First-principles data

Task: estimate the PET-MAD-S 1.6 (machine-learned potential) result for a two-dimensional crystal of 2H-SnS2 (P-3m1) (1L) (remark: doubtful: it includes the strain energy of another functional's geometry).
Answer: heat of formation -0.50 eV per atom

Experimentally, Co (P63/mmc) has an ordered moment of 1.72 μB (for Co, 0 K, neutron diffraction).
Q: What does LDA give for α-Co?
A: The electronic density of states near the Fermi level (within about 0.2 eV) is 0.919 states/eV per atom, the mean Fermi speed is 3.286 10⁵ m/s, the spin polarization ratio near the Fermi energy is -60.15 % and the largest local spin magnetic moment μ_spin is 1.548 μ_B.

Task: estimate the SevenNet-0 (machine-learned potential) result for Sc2Al2SiO8 (C2/m).
Answer: volume 10.4 Å³/atom

Task: estimate the MS2 result for the Ge_Al defect (site 1 of 4) in Al4BAs4Sb (P1) (substitution level 1/12) (remark: doubtful: it includes the strain energy of another functional's geometry).
Answer: substitutional energy 1.48 eV

Task: estimate the PBEsol result for FeMo2(11-20) surface (P-3m1) (t_film = 4.3 Å).
Answer: electronic density of states near the Fermi level (within about 0.2 eV) 1.298 states/eV per atom, spin polarization ratio near the Fermi energy -4.06 % and largest local spin magnetic moment μ_spin 2.214 μ_B

Q: What does PBE give for ordered PbS0.5Se0.5(11-20) surface (R-3m) (t_film = 6.5 Å)?
A: The surface energy σ is 0.52 J/m².

Q: What does PBEsol give for NbWSi4(010) surface (P21/m) (t_film = 4.6 Å)?
A: The surface energy σ is 2.32 J/m².

Task: estimate the LDA result for PtNiSi2(100) surface (Pmn21) (t_film = 6.9 Å).
Answer: mean distance to the closest neighbouring atom 2.287 angstrom, geometric slab thickness excluding atomic radii 5.226 angstrom and shortest nearest-neighbor distance 2.211 angstrom

Task: estimate the PBEsol result for theta-Al2O3(100) surface (t_film = 11.6 Å).
Answer: ionisation energy 6.99 eV

Task: estimate the r²SCAN result for the V_Na^{×} defect in NaIn2 (P6/mmm) (supercell of 36 atoms).
Answer: electronic density of states near the Fermi level (within about 0.4 eV) 0.386 states/eV per atom

Q: What does PBE+D3(BJ) give for a two-dimensional crystal of BiVSe4 (P2/m) (2-layer) (remark: doubtful: the cells may differ in a second way, such as a distortion that only some of them made, so their differences needn't come from the stated change)?
A: The electronic density of states near the Fermi level (within about 0.2 eV) is 0.332 states/eV per atom.

Q: What does PBE give for CoNiAl2(110) surface (P4/mmm) (t_film = 8.2 Å)?
A: The electronic density of states near the Fermi level (within about 0.2 eV) is 0.537 states/eV per atom, the spin polarization ratio near the Fermi energy is 8.21 % and the largest local spin magnetic moment μ_spin is 0.367 μ_B.

Task: estimate the PBEsol result for ordered Hf0.4Ti0.6N(001) surface (Immm) (t_film = 22.9 Å).
Answer: electronic density of states near the Fermi level (within about 0.2 eV) 0.456 states/eV per atom

Q: What does PET-OMat-S (machine-learned potential) give for the Ge_Si^{×} defect (site 1 of 2) in ordered Ge0.25Si0.75O2 (Cmmm) (24 atoms per supercell, pure elements as reference)?
A: The energy of formation is 3.21 eV.

Task: estimate the MACE-MPA-0 (machine-learned potential) result for HfSnO4 (P21/m).
Answer: heat of formation -2.68 eV per atom

Task: estimate the RPBE result for Ag4In3Sn (Pmm2) (remark: doubtful: it includes the strain energy of another functional's geometry).
Answer: heat of formation 0.00 eV per atom

Q: What does HSE06@PBE give for GeSi2(100) surface (C2/m) (hydrogen-terminated film, 11.8 Å thick)?
A: The conduction band minimum below the vacuum level is 3.33 eV.

Task: estimate the LDA result for SrPdZnSi2(100) surface (I-4m2) (t_film = 8.5 Å) (remark: doubtful: it includes the strain energy of another functional's geometry).
Answer: surface energy σ 1.26 J/m²

Task: estimate the PBEsol result for the V_Ta^{×} defect in ordered Ta0.5Nb0.5C (P4/mmm) (supercell of 32 atoms).
Answer: average outward displacement of the defect's nearest neighbors 0.021 angstrom and maximum host-atom displacement 0.067 angstrom

Task: estimate the r²SCAN result for L12-ordered Fe3Pt(111) surface (t_film = 6.5 Å).
Answer: work function φ 4.88 eV

Q: What does LDA give for a (111) film of W (about 7 Å thick, with Fe for the outermost W)?
A: The work function φ is 4.67 eV.

Q: What does optB88-vdW give for a neutral N vacancy (site 4 of 4) in GeSi2N4 (P21/m) (28-atom cell) (remark: doubtful)?
A: The total spin magnetic moment of the cell is 0.474 μ_B and the largest local spin magnetic moment μ_spin is 0.183 μ_B.

Q: What does PBEsol give for RuWO5(010) surface (Amm2) (t_film = 3.9 Å)?
A: The work function φ is 5.73 eV.

Task: estimate the PBEsol result for Hf2TiN3 (Immm).
Answer: electronic density of states near the Fermi level (within about 0.2 eV) 0.368 states/eV per atom

Q: What does PBEsol give for BaSrTe4O12 (Amm2)?
A: The mean high-frequency relative permittivity is 4.666 and the mean long-wavelength refractive index is 2.160.

Task: estimate the LDA result for hexagonal MnNiGe (P63/mmc).
Answer: electronic density of states near the Fermi level (within about 0.2 eV) 0.731 states/eV per atom, spin polarization ratio near the Fermi energy -14.99 % and largest local spin magnetic moment μ_spin 2.521 μ_B

Task: estimate the r²SCAN result for the (110) surface of LiSc2Pt (Fm-3m) (9.2 Å film).
Answer: mean distance to the closest neighbouring atom 2.754 angstrom and shortest nearest-neighbor distance 2.623 angstrom

Q: What does PBEsol give for the Nb_V defect in VCoSi (I-4m2) (ε_biaxial = -1%, strain plane (001) in the ordered-cell basis, doping level 1/8)?
A: The substitutional energy is 0.04 eV.

Q: What does HSE06 give for a two-dimensional crystal of W2Mo2Se6TeS (remark: doubtful: it includes the strain energy of another functional's geometry)?
A: The mixing energy relative to isostructural WMoSe3Te and WMoSe3S sheets is -2.697 meV/atom.

Task: estimate the HSE06@PBE result for NaLiTaNbO6 (R3).
Answer: calculated electronic band gap 5.11 eV

Task: estimate the PBEsol result for SnIn(010) surface (C2/m) (t_film = 6.7 Å).
Answer: mean distance to the closest neighbouring atom 3.132 angstrom, geometric slab thickness excluding atomic radii 5.118 angstrom and shortest nearest-neighbor distance 3.069 angstrom

Task: estimate the LDA result for Ga2Al3P3As2(100) surface (Imm2) (t_film = 4.0 Å).
Answer: ionisation energy 5.84 eV